Q: What does PBEsol give for D019 Fe₃Ge in P6₃/mmc, No. 194 (+2.4% [0001] uniaxial strain)?
A: The net spin moment is 1.57 μ_B/atom.
In experiments on unstrained Fe3Ge (hexagonal D0_19 (ε), P63/mmc), the saturation moment per atom is 1.65 μB (0 K).

Q: What does optPBE-vdW give for ZnSbAs in P3m1, No. 156?
A: The mean atomic volume is 23.0 Å³ per atom.

Task: estimate the HSE06 result for TlCdCrBr₆ in P312, No. 149.
Answer: net spin moment 0.33 μ_B/atom

Q: What does ωB97X give for RbKH₂S₂O₆ in P1, No. 1 (+3% [001] uniaxial strain)?
A: The theoretical minimum direct energy gap is 11.58 eV.

Task: estimate the PBEsol+DMFT result for TiO in P-62m (+0.75% biaxial strain in the (0001) plane).
Answer: maximum long-time d-shell magnetic moment in the paramagnetic phase 0.026 μ_B, max. d-shell μ_inst 1.476 μ_B and quasiparticle mass renormalisation 1.220

Task: estimate the PBEsol result for MgZn2Hg2Te5 in Cm.
Answer: formation energy per atom -0.37 eV per atom

Task: estimate the r²SCAN result for ordered Ge₂.₅Si₁.₅C₃ in Cm, No. 8.
Answer: formation energy per atom 0.44 eV per atom

Task: estimate the HSE06 result for WMn2AlB4 in Pmmm.
Answer: net spin moment 0.57 μ_B/atom

Q: What does WC give for CsAlTe₂ in Ama2, No. 40 (remark: doubtful: it includes the strain energy of another functional's geometry)?
A: The formation energy per atom is -0.77 eV per atom.

Q: What does PBEsol give for Ba5SnS6 in C2/m (remark: doubtful)?
A: The harmonic mean of the directional hole effective masses is 1.695 m0.

Task: estimate the PBEsol result for Y₂InC in P6₃/mmc, No. 194.
Answer: DOS within ~0.2 eV of E_F 0.867 states/eV per atom, arithmetic mean of the Voigt and Reuss shear moduli 34.41 GPa, polycrystalline Young's modulus (Hill) 89.01 GPa, c11 123.2 GPa, c12 60.11 GPa and c13 35.33 GPa

Task: estimate the PBEsol result for Ta₃Fe₅ in Cmmm, No. 65.
Answer: DOS within ~0.2 eV of E_F 0.862 states/eV per atom, spin polarization around the Fermi energy -31.92 % and maximum local spin moment 1.946 μ_B